According to r2SCAN+D4, La$_{3}$N$_{2}$ (space group P-3m1) has an energy of formation of -1.29 eV/atom.
According to hybrid DFT (HSE06), Tl3VSe4 (space group I-43m) has a computed least direct gap of 2.30 eV.
At the RPBE level, the (001) face of CuIn$_{3}$As$_{2}$Se$_{2}$ (space group P-4m2) shows a surface energy of 0.03 J/m2.
According to DFT (r2SCAN), YMgCo$_{2}$Ni$_{2}$ (space group Imm2) has a density of 6.74 g/cm³, an energy above competing phases of 29 meV/atom, a cohesive energy of 4.29 eV/atom and a states at Fermi level of 0.43 per eV per atom.
At the DFT (r2SCAN) level, the (10-10) face of Zr$_{5}$Sn$_{3}$Si (space group P6$_{3}$/mcm) shows an adsorption energy of whole H2 in r2SCAN of -0.30 eV.
According to hybrid DFT (HSE06), InB3O6 (space group Ibam) has a computed band gap of 4.28 eV.
According to hybrid DFT (HSE06), CaBi$_{2}$Se$_{4}$ (space group P2/m) has a computed band gap of 1.45 eV.
At the DFT (r2SCAN) level, BaYCuS3 (space group Cmcm) shows a density of 4.61 g/cm³, an energy above competing phases of -59 meV/atom and a cohesive energy of 5.14 eV/atom.
At the DFT (r2SCAN) level, La$_{2}$Sn$_{3}$ (space group P-1) shows a volume of 30.2 Å³/atom.
At the r2SCAN+D4 level, PtTeSe (space group P2$_{1}$/m) shows a density of 9.56 g/cm³, an energy above competing phases of 19 meV/atom and a states at Fermi level of 0.30 per eV per atom.
According to r2SCAN+rVV10, Na$_{3}$LiTeO$_{5}$ (space group P-1) has a volume of 11.5 Å³/atom.
According to HSEsol, ScZn$_{8}$Si$_{7}$Sb$_{16}$ (space group I-4) has an energy of formation of -0.02 eV/atom.